Relaxed structures from a DFT study of Mg on Si's site at the perfect 60° dislocation in Si (Fd-3m)

They can include metastable forms and reference structures, such as a clean host or a free molecule. Learned potentials proposed many of the starting structures, and made any amorphous part.

The defect in the dipole's cell (MgSi575), relaxed in r2SCAN:
576
Lattice="18.2425 -18.9558 -1.0481 21.6862 18.9558 0.6063 0 0 15.3992" pbc="T T T"
Si 17.631 -2.765 -0.054
Si 23.825 -0.41 -0.133
Si 25.979 0.379 -0.077
Si 25.961 2.765 -0.094
Si 19.807 -16.2 -0.004
Si 15.432 -15.433 0.04
Si 22.097 -15.403 0.014
Si 15.479 -3.602 0.006
Si 22.113 -3.562 -0.019
Si 24.326 -2.748 0.01
Si 15.613 -13.083 0.113
Si 22.266 -13.035 0.065
Si 17.823 -12.253 0.074
Si 24.543 -12.275 0.111
Si 17.879 -9.893 0.096
Si 24.591 -9.881 0.112
Si 20.093 -9.088 0.077
Si 13.489 -6.843 0.134
Si 20.046 -6.724 0.051
Si 26.842 -6.659 0.135
Si 15.633 -5.958 0.082
Si 22.26 -5.93 0.056
Si 11.3 -3.176 0.137
Si 13.512 -9.167 0.158
Si 26.849 -9.083 0.176
Si 29.097 -5.773 0.202
Si 29.095 -3.322 0.167
Si 11.306 -9.903 0.316
Si 10.896 -0.927 0.329
Si 31.528 -2.634 0.353
Si 32.187 -0.315 0.446
Si 9.126 -6.142 0.466
Si 38.782 -0.425 0.499
Si 34.467 0.4 0.506
Si 6.911 -6.783 0.586
Si 9.144 -3.856 0.578
Si 4.99 -2.741 0.746
Si 34.883 2.741 0.69
Si 30.455 3.831 0.74
Si 32.959 6.738 0.845
Si 30.721 6.114 0.939
Si 5.433 -0.407 0.959
Si 7.71 0.312 1.034
Si 1.134 0.413 0.962
Si 8.402 2.62 1.131
Si 28.597 9.866 1.109
Si 28.993 0.853 1.231
Si 28.224 3.024 1.231
Si 10.851 3.288 1.347
Si 10.846 5.741 1.303
Si 26.469 6.759 1.27
Si 13.091 9.055 1.325
Si 26.414 9.091 1.271
Si 24.303 13.074 1.34
Si 17.691 5.909 1.449
Si 24.315 5.927 1.42
Si 13.101 6.63 1.372
Si 19.902 6.707 1.449
Si 19.844 9.07 1.409
Si 15.347 9.859 1.382
Si 22.054 9.876 1.381
Si 22.099 12.236 1.393
Si 15.39 12.255 1.375
Si 17.665 13.019 1.413
Si 24.456 15.424 1.409
Si 15.645 2.724 1.51
Si 17.859 3.544 1.536
Si 17.827 15.388 1.455
Si 20.113 16.187 1.468
Si 22.349 2.733 1.576
Si 24.504 3.576 1.574
Si 13.983 -0.458 1.679
Si 16.124 0.386 1.677
Si 20.54 -0.42 1.755
Si 27.169 -0.389 1.845
Si 22.716 0.389 1.779
Si 16.486 -16.237 1.939
Si 18.731 -15.4 1.926
Si 18.758 -3.573 1.887
Si 14.38 -2.809 1.925
Si 20.943 -2.768 1.884
Si 18.913 -13.041 1.986
Si 14.546 -12.264 2.041
Si 21.155 -12.242 1.988
Si 21.21 -9.876 2.002
Si 16.782 -9.102 2.025
Si 23.45 -9.091 2.026
Si 16.732 -6.748 2.007
Si 23.413 -6.714 1.994
Si 18.918 -5.934 1.968
Si 25.647 -5.907 2.038
Si 12.365 -3.906 2.04
Si 25.539 -3.527 1.97
Si 27.788 -2.675 2.05
Si 14.594 -9.928 2.078
Si 27.976 -9.928 2.121
Si 12.431 -6.19 2.112
Si 30.231 -6.63 2.151
Si 32.519 -5.885 2.249
Si 10.225 -9.165 2.285
Si 32.637 -3.497 2.28
Si 34.983 -2.764 2.34
Si 31.129 0.714 2.274
Si 10.225 -6.864 2.352
Si 35.481 -0.43 2.419
Si 37.752 0.379 2.44
Si 5.865 -5.96 2.535
Si 8.126 -2.949 2.538
Si 5.938 -3.634 2.637
Si 31.563 2.986 2.624
Si 33.819 3.633 2.589
Si 34.017 5.951 2.74
Si 10.849 -0.895 2.774
Si 2.184 -0.396 2.886
Si 4.474 0.408 2.927
Si 29.692 6.829 2.945
Si 8.569 -0.668 2.954
Si 4.95 2.744 2.984
Si 29.686 9.133 3.012
Si 7.3 3.464 3.057
Si 7.419 5.854 3.094
Si 27.531 6.048 3.222
Si 9.711 6.593 3.205
Si 11.966 9.893 3.234
Si 25.321 9.918 3.192
Si 25.349 12.25 3.24
Si 12.162 2.624 3.329
Si 14.296 5.873 3.319
Si 23.202 6.724 3.338
Si 16.488 9.068 3.318
Si 23.146 9.079 3.298
Si 18.727 9.856 3.333
Si 18.775 12.225 3.335
Si 21.015 13.027 3.328
Si 14.414 3.491 3.399
Si 27.58 3.726 3.364
Si 21.02 5.912 3.382
Si 16.532 6.688 3.36
Si 21.189 15.388 3.381
Si 23.431 16.222 3.362
Si 12.696 0.304 3.507
Si 19.019 2.746 3.487
Si 25.516 2.782 3.548
Si 21.206 3.554 3.481
Si 17.229 -0.425 3.646
Si 23.918 -0.408 3.727
Si 19.393 0.397 3.65
Si 26.081 0.466 3.749
Si 19.811 -16.195 3.835
Si 22.107 -3.565 3.831
Si 17.639 -2.769 3.803
Si 15.401 -15.431 3.851
Si 22.095 -15.394 3.857
Si 15.605 -13.079 3.944
Si 22.264 -13.03 3.911
Si 17.82 -12.256 3.917
Si 17.876 -9.895 3.943
Si 20.091 -9.091 3.925
Si 20.044 -6.726 3.898
Si 15.638 -5.957 3.937
Si 22.259 -5.932 3.905
Si 15.491 -3.602 3.852
Si 11.223 -2.997 3.85
Si 24.323 -2.756 3.864
Si 24.541 -12.271 3.958
Si 24.589 -9.88 3.96
Si 13.535 -9.181 4.039
Si 26.847 -9.086 4.026
Si 13.509 -6.87 4.039
Si 26.838 -6.663 3.986
Si 29.085 -3.341 4.016
Si 29.092 -5.783 4.053
Si 11.328 -9.902 4.177
Si 31.502 -2.644 4.186
Si 32.043 -0.302 4.203
Si 9.135 -6.095 4.305
Si 38.798 -0.432 4.348
Si 34.382 0.408 4.306
Si 6.921 -6.751 4.429
Si 9.137 -3.796 4.402
Si 34.832 2.748 4.483
Si 5.015 -2.745 4.61
Si 30.759 3.795 4.709
Si 32.997 6.746 4.712
Si 5.531 -0.419 4.85
Si 1.125 0.42 4.802
Si 30.782 6.092 4.83
Si 7.878 0.291 4.971
Si 8.435 2.626 4.993
Si 28.594 9.896 4.963
Si 26.417 6.864 5.116
Si 26.389 9.174 5.111
Si 10.869 3.296 5.209
Si 10.854 5.745 5.159
Si 13.108 6.63 5.225
Si 13.095 9.054 5.179
Si 15.351 9.854 5.236
Si 22.056 9.876 5.231
Si 15.395 12.247 5.228
Si 22.1 12.237 5.244
Si 24.312 13.059 5.193
Si 28.697 2.967 5.287
Si 17.686 5.906 5.302
Si 24.295 5.943 5.269
Si 19.899 6.703 5.304
Si 19.844 9.069 5.261
Si 17.668 13.011 5.263
Si 17.833 15.378 5.304
Si 24.473 15.416 5.268
Si 20.115 16.181 5.314
Si 15.632 2.725 5.361
Si 22.292 2.745 5.442
Si 17.85 3.539 5.393
Si 24.425 3.589 5.442
Si 13.852 -0.501 5.503
Si 16.02 0.376 5.513
Si 20.555 -0.42 5.587
Si 22.717 0.403 5.595
Si 18.763 -3.574 5.742
Si 20.946 -2.767 5.736
Si 27.237 -0.333 5.727
Si 16.481 -16.231 5.755
Si 18.729 -15.402 5.761
Si 18.91 -13.042 5.834
Si 21.154 -12.243 5.838
Si 23.414 -6.712 5.845
Si 18.928 -5.933 5.82
Si 12.294 -3.733 5.805
Si 25.541 -3.518 5.82
Si 14.383 -2.81 5.764
Si 14.584 -12.274 5.9
Si 14.623 -9.948 5.939
Si 21.209 -9.876 5.852
Si 16.795 -9.096 5.877
Si 23.45 -9.091 5.876
Si 16.744 -6.742 5.858
Si 12.387 -6.058 5.929
Si 25.65 -5.901 5.89
Si 27.788 -2.651 5.888
Si 27.976 -9.924 5.971
Si 30.232 -6.626 6.002
Si 10.237 -9.138 6.126
Si 32.519 -5.875 6.092
Si 32.639 -3.483 6.119
Si 10.221 -6.836 6.193
Si 34.984 -2.758 6.178
Si 35.455 -0.42 6.223
Si 31.358 0.652 6.217
Si 37.741 0.384 6.264
Si 5.882 -5.95 6.393
Si 8.189 -2.946 6.412
Si 29.081 0.888 6.409
Si 5.984 -3.621 6.501
Si 33.984 3.627 6.49
Si 31.798 2.942 6.561
Si 34.064 5.953 6.6
Si 2.159 -0.39 6.715
Si 4.431 0.421 6.736
Si 4.94 2.751 6.826
Si 29.702 6.862 6.787
Si 8.772 -0.721 6.911
Si 7.295 3.479 6.898
Si 7.416 5.864 6.939
Si 29.697 9.16 6.854
Si 27.5 6.186 7.038
Si 27.562 3.904 7.084
Si 9.71 6.6 7.054
Si 11.967 9.897 7.085
Si 25.326 9.92 7.072
Si 25.362 12.256 7.104
Si 12.172 2.596 7.194
Si 14.297 5.867 7.175
Si 21.023 5.914 7.239
Si 16.533 6.682 7.217
Si 23.203 6.736 7.196
Si 16.489 9.063 7.171
Si 23.145 9.089 7.155
Si 18.727 9.852 7.187
Si 18.773 12.222 7.188
Si 21.012 13.023 7.18
Si 21.18 15.386 7.231
Si 23.415 16.228 7.199
Si 25.569 2.794 7.344
Si 14.422 3.483 7.262
Si 12.764 0.281 7.432
Si 19.009 2.746 7.352
Si 21.189 3.554 7.358
Si 17.23 -0.419 7.463
Si 19.407 0.398 7.483
Si 17.632 -2.761 7.647
Si 23.833 -0.403 7.56
Si 25.972 0.44 7.565
Si 19.793 -16.198 7.689
Si 15.497 -15.433 7.721
Si 22.088 -15.402 7.71
Si 15.482 -3.595 7.707
Si 22.111 -3.562 7.682
Si 24.319 -2.742 7.709
Si 15.629 -13.08 7.81
Si 22.262 -13.035 7.763
Si 24.541 -12.274 7.811
Si 17.834 -12.249 7.772
Si 17.885 -9.89 7.796
Si 24.59 -9.879 7.812
Si 20.097 -9.086 7.778
Si 13.5 -6.826 7.835
Si 20.048 -6.723 7.752
Si 26.844 -6.654 7.835
Si 15.643 -5.947 7.782
Si 22.261 -5.928 7.757
Si 11.302 -3.171 7.838
Si 13.539 -9.144 7.859
Si 26.849 -9.08 7.876
Si 29.098 -5.763 7.901
Si 29.1 -3.308 7.862
Si 11.341 -9.872 8.02
Si 31.54 -2.635 8.045
Si 10.897 -0.923 8.029
Si 32.228 -0.326 8.134
Si 9.129 -6.135 8.169
Si 38.779 -0.421 8.198
Si 34.504 0.39 8.192
Si 6.913 -6.772 8.288
Si 9.147 -3.85 8.279
Si 4.988 -2.737 8.442
Si 34.981 2.722 8.356
Si 30.803 3.859 8.524
Si 33.026 6.779 8.55
Si 5.43 -0.404 8.658
Si 7.708 0.313 8.732
Si 1.131 0.413 8.66
Si 30.812 6.143 8.664
Si 8.4 2.621 8.83
Si 28.596 9.878 8.819
Si 29.052 0.949 8.853
Si 28.645 3.205 8.983
Si 10.851 3.289 9.048
Si 10.847 5.741 9.004
Si 26.441 6.832 9.02
Si 13.093 9.054 9.028
Si 26.398 9.15 8.991
Si 24.299 13.083 9.034
Si 24.306 5.944 9.123
Si 13.103 6.629 9.074
Si 19.847 9.069 9.115
Si 15.349 9.859 9.084
Si 22.056 9.875 9.09
Si 22.099 12.237 9.096
Si 15.392 12.256 9.076
Si 17.666 13.021 9.113
Si 24.453 15.431 9.105
Si 15.66 2.728 9.229
Si 17.697 5.91 9.158
Si 19.909 6.705 9.162
Si 17.827 15.391 9.156
Si 20.112 16.19 9.166
Si 22.342 2.75 9.299
Si 17.88 3.547 9.27
Si 24.485 3.597 9.273
Si 13.987 -0.453 9.382
Si 16.129 0.389 9.382
Si 20.556 -0.411 9.455
Si 27.214 -0.277 9.507
Si 22.733 0.406 9.478
Si 18.735 -15.399 9.634
Si 18.764 -3.565 9.588
Si 14.384 -2.804 9.627
Si 20.949 -2.759 9.585
Si 16.494 -16.236 9.653
Si 18.916 -13.039 9.69
Si 14.576 -12.252 9.746
Si 21.158 -12.239 9.69
Si 21.215 -9.87 9.704
Si 16.796 -9.093 9.727
Si 23.455 -9.081 9.726
Si 16.74 -6.74 9.708
Si 23.422 -6.7 9.694
Si 18.925 -5.926 9.669
Si 25.658 -5.883 9.736
Si 12.369 -3.898 9.742
Si 25.555 -3.494 9.664
Si 27.796 -2.6 9.725
Si 14.613 -9.917 9.779
Si 27.975 -9.926 9.82
Si 30.23 -6.624 9.849
Si 12.439 -6.181 9.812
Si 32.519 -5.88 9.949
Si 31.174 0.737 9.945
Si 10.239 -9.151 9.983
Si 32.635 -3.491 9.982
Si 34.981 -2.76 10.042
Si 10.234 -6.852 10.054
Si 35.481 -0.426 10.129
Si 37.752 0.381 10.145
Si 5.864 -5.946 10.234
Si 8.127 -2.943 10.238
Si 5.938 -3.622 10.335
Si 31.862 2.956 10.333
Si 34.039 3.628 10.291
Si 34.06 5.953 10.443
Si 10.85 -0.888 10.474
Si 2.178 -0.393 10.587
Si 4.469 0.408 10.627
Si 29.722 6.851 10.638
Si 8.57 -0.663 10.653
Si 4.939 2.745 10.684
Si 29.702 9.151 10.713
Si 7.293 3.464 10.756
Si 7.417 5.854 10.793
Si 27.554 6.101 10.934
Si 9.709 6.594 10.904
Si 11.965 9.897 10.932
Si 25.308 9.963 10.904
Si 25.342 12.284 10.942
Si 12.162 2.626 11.031
Si 27.686 3.776 11.039
Si 14.298 5.874 11.021
Si 16.489 9.07 11.02
Si 23.152 9.079 11.01
Si 18.728 9.859 11.036
Si 18.775 12.229 11.037
Si 21.015 13.031 11.03
Si 14.413 3.493 11.104
Si 21.041 5.913 11.096
Si 16.534 6.69 11.064
Si 23.224 6.719 11.06
Si 21.186 15.393 11.082
Si 23.429 16.224 11.062
Si 12.697 0.308 11.207
Si 19.081 2.756 11.227
Si 25.62 2.821 11.218
Si 21.294 3.562 11.248
Si 17.241 -0.417 11.348
Si 23.961 -0.377 11.419
Si 19.41 0.403 11.354
Si 26.136 0.501 11.448
Si 19.805 -16.196 11.548
Si 22.123 -3.548 11.529
Si 17.644 -2.764 11.503
Si 15.433 -15.434 11.592
Si 22.092 -15.394 11.563
Si 22.264 -13.029 11.614
Si 17.827 -12.253 11.624
Si 17.882 -9.891 11.647
Si 20.096 -9.084 11.627
Si 20.052 -6.717 11.599
Si 15.638 -5.958 11.637
Si 22.267 -5.919 11.605
Si 15.495 -3.6 11.553
Si 11.226 -2.989 11.551
Si 24.34 -2.731 11.559
Si 15.613 -13.078 11.656
Si 24.54 -12.269 11.658
Si 24.591 -9.877 11.659
Si 13.531 -9.191 11.736
Si 26.848 -9.08 11.724
Si 13.508 -6.876 11.739
Si 26.841 -6.654 11.683
Si 29.091 -5.765 11.746
Si 29.083 -3.313 11.703
Si 11.324 -9.924 11.87
Si 31.498 -2.629 11.887
Si 32.024 -0.282 11.902
Si 9.142 -6.082 12.005
Si 34.373 0.413 12.016
Si 6.927 -6.729 12.125
Si 9.14 -3.786 12.103
Si 38.79 -0.428 12.057
Si 29.069 2.183 12.097
Si 34.881 2.74 12.241
Si 5.013 -2.742 12.311
Si 30.815 3.722 12.288
Si 32.979 6.715 12.403
Si 5.53 -0.417 12.549
Si 1.121 0.419 12.508
Si 30.758 6.04 12.523
Si 7.877 0.292 12.67
Si 8.431 2.627 12.691
Si 28.603 9.926 12.655
Si 26.457 6.931 12.831
Si 26.396 9.223 12.803
Si 10.863 3.296 12.906
Si 10.852 5.745 12.857
Si 13.105 6.632 12.923
Si 13.093 9.057 12.877
Si 15.348 9.859 12.935
Si 22.057 9.878 12.936
Si 22.101 12.24 12.946
Si 15.393 12.253 12.929
Si 24.309 13.068 12.902
Si 17.692 5.907 13.004
Si 24.366 5.95 12.984
Si 19.905 6.704 13.007
Si 19.846 9.07 12.962
Si 17.666 13.016 12.964
Si 17.829 15.383 13.008
Si 24.471 15.423 12.972
Si 20.112 16.185 13.018
Si 15.637 2.725 13.061
Si 17.858 3.54 13.096
Si 13.854 -0.499 13.201
Si 16.023 0.377 13.212
Si 22.511 2.778 13.212
Si 24.735 3.615 13.249
Si 20.584 -0.396 13.286
Si 22.76 0.416 13.296
Si 18.774 -3.563 13.44
Si 20.96 -2.75 13.433
Si 16.481 -16.233 13.497
Si 18.729 -15.403 13.483
Si 18.912 -13.043 13.54
Si 21.155 -12.243 13.542
Si 23.416 -6.709 13.544
Si 18.932 -5.925 13.519
Si 12.297 -3.73 13.504
Si 25.548 -3.514 13.516
Si 14.385 -2.807 13.464
Si 27.231 -0.339 13.456
Si 14.568 -12.278 13.603
Si 14.615 -9.952 13.641
Si 21.211 -9.875 13.554
Si 16.79 -9.096 13.578
Si 23.452 -9.089 13.576
Si 16.746 -6.74 13.558
Si 12.39 -6.054 13.627
Si 25.652 -5.897 13.588
Si 27.795 -2.649 13.592
Si 27.976 -9.922 13.668
Si 30.229 -6.619 13.696
Si 10.244 -9.131 13.814
Si 32.516 -5.868 13.793
Si 32.631 -3.473 13.822
Si 10.227 -6.831 13.889
Si 34.978 -2.754 13.884
Si 35.436 -0.413 13.938
Si 31.309 0.655 13.928
Si 37.729 0.385 13.977
Mg 28.262 3.783 13.973
Si 5.883 -5.948 14.093
Si 8.188 -2.944 14.113
Si 5.983 -3.619 14.202
Si 29.037 0.915 14.174
Si 33.909 3.631 14.206
Si 31.695 2.95 14.264
Si 34.041 5.949 14.304
Si 2.161 -0.391 14.418
Si 4.433 0.42 14.438
Si 4.944 2.75 14.528
Si 29.658 6.892 14.455
Si 29.709 9.181 14.536
Si 8.772 -0.721 14.611
Si 7.296 3.479 14.598
Si 7.417 5.865 14.638
Si 27.506 6.078 14.679
Si 9.71 6.601 14.752
Si 11.965 9.901 14.781
Si 25.333 9.919 14.777
Si 25.364 12.255 14.809
Si 12.164 2.593 14.887
Si 14.293 5.867 14.871
Si 21.039 5.913 14.936
Si 16.528 6.684 14.911
Si 23.222 6.728 14.892
Si 16.486 9.065 14.868
Si 23.153 9.084 14.853
Si 18.724 9.855 14.883
Si 18.772 12.224 14.887
Si 21.011 13.026 14.879
Si 21.179 15.387 14.931
Si 23.416 16.227 14.905
Si 19.038 2.745 15.035
Si 14.41 3.482 14.952
Si 21.232 3.553 15.04
Si 12.761 0.279 15.13
Si 17.232 -0.42 15.159
Si 19.411 0.396 15.177
